DFT results

Calculations on the Co-Ru-Be compound CoRuBe2 (Fm-3m, #225) with DFT (r2SCAN) yield a largest site-resolved magnetic moment of 1.51 μ_B, a volume magnetization μ_0M of 0.00 T, an abs(P(E_F)) of 0.0 % and a FM stabilisation energy against the most favourable competing order of -14 meV per magnetic atom.

With DFT (r2SCAN), we obtain for lithium cobalt nickel nitride (Li4CoNiN2) (P6/mmm, #191) a largest site-resolved magnetic moment of 1.19 μ_B, a volume magnetization μ_0M of 0.00 T and an abs(P(E_F)) of 0.0 %.

With r2SCAN+D4, we obtain for lithium molybdenum chloride (Li3MoCl6) (R3m, #160) a largest site-resolved magnetic moment of 1.80 μ_B, a volume magnetization μ_0M of 0.00 T and a FM stabilisation energy against the most favourable competing order of -140 meV per magnetic atom.

Calculations on sodium manganese chromium oxide (NaMnCrO4) (Imma, #74) with r2SCAN+U yield a largest site-resolved magnetic moment of 2.79 μ_B, a volume magnetization μ_0M of 0.93 T and a FM stabilisation energy against the most favourable competing order of 7.5 meV per magnetic atom.

Calculations on MnFeO2(OH)2 (P21, #4) with r2SCAN+U yield a largest site-resolved magnetic moment of 3.90 μ_B, a volume magnetization μ_0M of 0.00 T and a FM stabilisation energy against the most favourable competing order of -133 meV per magnetic atom.

Calculations on neptunium gold germanide (NpAu2Ge2) (C2/m, #12) with DFT (r2SCAN) yield a largest site-resolved magnetic moment of 3.85 μ_B, a volume magnetization μ_0M of 0.00 T, an abs(P(E_F)) of 0.0 % and a FM stabilisation energy against the most favourable competing order of -13 meV per magnetic atom.

With r2SCAN+rVV10, we obtain for rhenium tetrachloride (ReCl4) (I4/mmm, #139) a largest site-resolved magnetic moment of 1.52 μ_B, a volume magnetization μ_0M of 0.00 T, an abs(P(E_F)) of 0.0 % and a FM stabilisation energy against the most favourable competing order of -37.5 meV per magnetic atom.

With r2SCAN+U, we obtain for NiCoOF3 (Pmn21, #31) a largest site-resolved magnetic moment of 2.83 μ_B, a volume magnetization μ_0M of 0.00 T and a FM stabilisation energy against the most favourable competing order of -141.9 meV per magnetic atom.